DFT results

| crystal | space group | functional | result |
|---|---|---|---|
| Ti₆IrAu | Pm-3, #200 | r²SCAN | Im ε_inter at ħω = 0.5 eV 68; Im ε_inter at ħω = 0.75 eV 57; Im ε_inter at ħω = 1 eV 52; Im ε_inter at ħω = 1.25 eV 52; Im ε_inter at ħω = 1.5 eV 42; Im ε_inter at ħω = 2 eV 23 |
| SrMg₂Zn | P4/nmm, #129 | r²SCAN | orbital-resolved DOS at EF for Sr 4d (eV⁻¹ per Sr atom) 0.80; orbital-resolved DOS at EF for Zn 3d (eV⁻¹ per Zn atom) 0.005 |
| LaMg₂Ge₂ | P4/mmm, #123 | r²SCAN | free-carrier plasma energy without interband screening 3.93 eV; minimum unscreened ħω_p over polarizations 3.27 eV; lowest volume plasmon energy Ep 13.78 eV; solar absorptance of an opaque sample 47 %; VLT (10 nm film) 21 %; width of the hyperbolic frequency range 0.00 eV |
| Ba₂Au₄AlGe₃ | P-4m2, #115 | r²SCAN | σ_abs/V for a small spherical nanoparticle in water at λ = 400–700 nm 20 μm²/μm³; σ_abs/V for a small spherical nanoparticle in water at λ = 700–1350 nm 6.9 μm²/μm³ |